Calculated properties

Crystal & Space group & System & Functional & Remark & Conduction-band effective mass [m_e] \\
\hline
CuAgZnBr$_{4}$ & P1 & P1 order with 67% unlike pairs & GFN1-xTB (tight binding) & - & 0.69 \\
Ti$_{2}$N$_{2}$O & P-3m1 & - & TM & - & 0.72 \\
Mg$_{6}$Te$_{5}$Se & C2/m & -3.6% uniaxial strain along [010], other dimensions held & GGA-PBEsol & - & 0.23 \\
Ce2ZrO6 & P-3m1 & - & GGA-PBEsol & doubtful: the result may have an error that comes from the set-up or the analysis & 4.84 \\